Compound & Symmetry & Method & Remark & E_form [eV atom⁻¹] \\
\hline
Cu₂HPS₄ & P1 & r²SCAN+D3(BJ) & doubtful: it includes the strain energy of another functional's geometry & -0.35 \\
Y₃Ru₂Zn & P4/mmm & DFT-LDA & doubtful: it includes the strain energy of another functional's geometry & -0.31 \\
BaBi₂O₆ & Fddd & HSE06 hybrid DFT & - & -1.29 \\
ZrNbFe₂P₂ & Pmn2₁ & MACE-MPA-0 (machine-learned potential) & - & -0.97 \\